DFT results

magnesium tantalate (MgTa₂O₆) (P4₂/mnm, no. 136), Sb-for-Ta substitution, 1 out of 8 / PBEsol / substitution energy 5.13 eV
TiNi₂Sn (Fm3̄m, no. 225), (110) surface plane, 4.3 Å thick film / SevenNet-l3i5 (machine-learned potential) / surface energy 0.93 J/m2
half-Heusler MgCuSb, (110) surface plane, 8.7 Å thick film / PBEsol / surface energy 0.85 J/m2
RuRhCoNi2 (Cm) / PET-OMat-S (machine-learned potential) / shear modulus (Hill average) 103.5 GPa / Young's modulus (Hill average) 264.5 GPa / highest zone-centre vibration of the computed cell 250.2 cm⁻¹ / energy of mixing from RuRhCo3 and RuRhNi3 in the Cm structure 7.855 meV/atom / Poisson's ratio (Hill average) 0.278 / longitudinal speed of sound in a polycrystal 5.669 km/s
WMo₂C₃ (P6̄2m, no. 189), N-for-C substitution, 1 out of 18 / r2SCAN+D3(BJ)-ATM+SOC / density of states within about 0.4 eV of the Fermi level 0.165 states/eV per atom
wurtzite magnesium selenide, Sb-for-Se substitution, 1 out of 24 / DSH (remark: doubtful) / computed widest gap near the Fermi level 1.992 eV; vs measured: undoped MgSe (zinc blende, F-43m): band gap 4.05 eV (300 K)
Ca₄PBr₅ (C2/m, no. 12), (010) surface plane, 8.3 Å thick film / MGGAC / electron affinity 1.92 eV
Cu₆MoO₈ (Pm3̄, no. 200) / r2SCAN / density of states within about 0.4 eV of the Fermi level 0.396 states/eV per atom / spin polarisation near the Fermi level 7.83 % / largest spin moment on one atom 1.405 μB
FeCo₃Pt (P2₁/m, no. 11) / r2SCAN / lattice constant a 5.755 Å / lattice constant b 3.628 Å / lattice constant c 5.786 Å / density 11.76 g/cm³ / mean distance to the nearest neighbour 2.468 Å / β of the conventional cell 91.12 °
Rh2Pt (I4/mmm), (110) surface, 9.5 Å film / HSE06 / computed band gap 0.00 eV
TiWMoAl (F4̄3m, no. 216) / PET-OMAD-S (machine-learned potential) / lowest optical phonon at the zone centre (negative if imaginary) 129.2 cm⁻¹
Ta₃B₂ (P4/mbm, no. 127), Ir-for-Ta substitution (6-fold site), 1 out of 18 / PBEsol / substitution energy 1.77 eV